First-principles data

C16H12K2N4O22U in P-1 | r2SCAN+U | elastic constant (C11) 13.0 GPa | elastic constant (C12) 11.7 GPa | elastic constant (C13) 14.5 GPa | elastic constant (C22) 41.9 GPa | elastic constant (C23) 16.9 GPa | elastic constant (C33) 68.7 GPa
PdAg₂Zn₉ in No. 2 | r²SCAN | elastic constant (C11) 172 GPa | elastic constant (C12) 81.1 GPa | elastic constant (C13) 70.9 GPa | elastic constant (C22) 152 GPa | elastic constant (C23) 84.6 GPa | elastic constant (C33) 185 GPa
IrPSe in No. 198 | r²SCAN | elastic constant (C11) 409 GPa | elastic constant (C12) 76.2 GPa | elastic constant (C44) 103 GPa
Ba₄RhSe in No. 12 | r2SCAN+rVV10 | elastic constant (C46) 0.6 GPa
Nb₃W₂B₆ in No. 65 | r²SCAN | elastic constant (C44) 239 GPa | elastic constant (C55) 258 GPa | elastic constant (C66) 213 GPa
KFeCl4 in Pnna | r2SCAN+U+rVV10 | elastic constant (C11) 30.4 GPa | elastic constant (C12) 12.6 GPa | elastic constant (C13) 8.8 GPa | elastic constant (C22) 20.2 GPa | elastic constant (C23) 6.3 GPa | elastic constant (C33) 26.9 GPa
UO₂Br in No. 63 | r2SCAN+rVV10 | elastic constant (C11) 378 GPa | elastic constant (C12) 8.1 GPa | elastic constant (C13) 18.4 GPa | elastic constant (C22) 32.8 GPa | elastic constant (C23) 20.8 GPa | elastic constant (C33) 146 GPa
Ba2YGaS5 in P-1 | r2SCAN+rVV10 | elastic constant (C11) 70.2 GPa | elastic constant (C12) 29.4 GPa | elastic constant (C13) 26.8 GPa | elastic constant (C22) 88.4 GPa | elastic constant (C23) 24.8 GPa | elastic constant (C33) 70.5 GPa